Computed values

Calculations on the (001) surface of Rb2ZnI4 in P21/m (ending in Rb over I, from the bulk band edges) with HSE06 yield an E_vac − E_VBM of 5.74 eV.
With r2SCAN, we obtain for a (110)-oriented surface of tetragonal NbHf2Si2 in P4/mbm, No. 127 (top layer a half-occupied layer of Si, then Hf2Si2) a work function of 4.72 eV.
With r2SCAN with HSE06 band edges, we obtain for a vacant Se site in monoclinic Al2GaCu3Se6 in C2, No. 5 (site 4c at 0.08 0.12 0.17) a trap level E_t − E_v (0/2+) of 0.35 eV, a trap depth E_c − E_t (0/2+) of 1.56 eV, a trap level E_t − E_v (-/0) of 1.37 eV, a trap depth E_c − E_t (-/0) of 0.54 eV, a trap level E_t − E_v (2-/-) of 1.78 eV and a trap depth E_c − E_t (2-/-) of 0.14 eV.
Calculations on a pair made of a vacant Ga site and an As-on-Ga antisite in cubic GaAs with r2SCAN (remark: As_Ga–v_Ga can rearrange into a lower defect) yield a ΔE relative to the closest pair (lowest found, q = -1, d = 5.67 Å) of 0.51 eV.
With r2SCAN with HSE06 band edges, we obtain for Mg replacing Y in monoclinic NaYPO4F in C2/m, No. 12 (in the growth that favours it most) (remark: further charges may be stable) a defect formation energy with E_F halfway between the VBM and CBM of 0.35 eV.
Calculations on a (001)-oriented surface of tetragonal ordered CdTe0.5S0.5 in I-42d, No. 122 (top layer a half-occupied layer of Cd, then TeS, from the bulk band edges) with r2SCAN+rVV10 yield an electron affinity of 4.31 eV.
With r2SCAN+rVV10, we obtain for the (010) surface of CdC6O4Cl2·3H2O in C2/c (ending in 2 H over half a plane of O4H4 and 2 Cl, from the bulk band edges) an electron affinity of 4.12 eV.
Calculations on a (100)-oriented surface of half-Heusler AlLiSi (top layer a half-occupied layer of Si, then LiAl) with r2SCAN yield a surface formation energy of 1.49 J m⁻².